First-principles data

crystal & space group & system & experiment & functional & result \\
\hline
Ge3Si5 & P3m1 & aluminum-on-germanium substitution (site 3 of 3), on 1 of 12 sublattice sites & - & GGA-PBEsol & lattice parameter a 3.882 angstrom; cell parameter along the c axis 12.87 angstrom; mean distance between the dopant and its 4 nearest neighbours 2.425 angstrom; per-atom volume change ΔV/V0 0.335 % \\
Al3PAsSb & P3m1 & sulfur-on-phosphorus substitution, on 1 of 4 sublattice sites & - & DFT-LDA & lattice parameter a 4.073 angstrom; cell parameter along the c axis 9.856 angstrom; mean distance between the dopant and its 4 nearest neighbours 2.477 angstrom; per-atom volume change ΔV/V0 -0.168 % \\
Cd3S2Se & P3m1 & tellurium-on-selenium substitution (site 2 of 2), on 1 of 6 sublattice sites & - & GGA-PBEsol & lattice parameter a 4.203 angstrom; cell parameter along the c axis 20.57 angstrom; mean distance between the dopant and its 4 nearest neighbours 2.762 angstrom; per-atom volume change ΔV/V0 1.173 % \\
tetragonal ZrOS & P4/nmm & lutetium-on-zirconium substitution, on 1 of 8 sublattice sites & - & r²SCAN & lattice parameter a 3.620 angstrom; cell parameter along the c axis 6.381 angstrom; mean distance between the dopant and its 4 nearest neighbours 2.261 angstrom; per-atom volume change ΔV/V0 1.179 % \\
In3GaN4 & Pm & - & - & DFT-LDA & lattice parameter a 5.543 angstrom; b 3.409 angstrom; cell parameter along the c axis 5.939 angstrom \\
PdAuSn8 & C222 & - & - & GGA-PBEsol & lattice parameter a 6.463 angstrom; b 11.51 angstrom; cell parameter along the c axis 6.499 angstrom; D_calc 8.608 g/cm3; mean nearest-neighbor separation 2.794 angstrom; minimum nearest-neighbour distance 2.782 angstrom \\
MoTaS2Te2 & P-6m2 & gallium-on-molybdenum substitution, on 1 of 4 sublattice sites & - & rev-vdW-DF2 & lattice parameter a 3.441 angstrom; cell parameter along the c axis 12.98 angstrom; mean distance between the dopant and its 6 nearest neighbours 2.546 angstrom; per-atom volume change ΔV/V0 2.318 % \\
Rb2SbCl6 & - & (111) film, about 12 Å thick & - & GGA-PBEsol & lattice parameter a 7.151 angstrom; mean nearest-neighbor separation 2.723 angstrom; thickness between the outermost atoms 8.689 angstrom \\
InGaAlBSb4 & Cm & Ge substituting for Ga, 1 in 4 & - & r²SCAN & lattice parameter a 15.95 angstrom; b 4.248 angstrom; cell parameter along the c axis 7.420 angstrom; mean distance between the dopant and its 4 nearest neighbours 2.726 angstrom; per-atom volume change ΔV/V0 0.503 % \\
marcasite-type OsAs2 & - & antimony-on-arsenic substitution, on 1 of 16 sublattice sites & - & r²SCAN & lattice parameter a 5.459 angstrom; b 6.244 angstrom; cell parameter along the c axis 3.052 angstrom; mean distance between the dopant and its 4 nearest neighbours 2.586 angstrom; per-atom volume change ΔV/V0 1.660 % \\
hexagonal Ag2O & P-3m1 & - & a = 3.072, c = 4.941 Å (CdI2 type, phase obtained at high temperature and pressure); Ag2O (cubic, Pn-3m): density = 7.22 g/cm³ (298 K) & r²SCAN & lattice parameter a 3.179 angstrom; cell parameter along the c axis 4.881 angstrom; D_calc 9.007 g/cm3; mean nearest-neighbor separation 2.314 angstrom; mean separation ⟨d⟩ between oxygen and its 6 closest neighbors 2.314 angstrom \\
NbTa5N6 & P-62m & - & - & r²SCAN & lattice parameter a 5.211 angstrom; cell parameter along the c axis 5.823 angstrom; D_calc 13.12 g/cm3; mean nearest-neighbor separation 2.087 angstrom; minimum nearest-neighbour distance 2.043 angstrom \\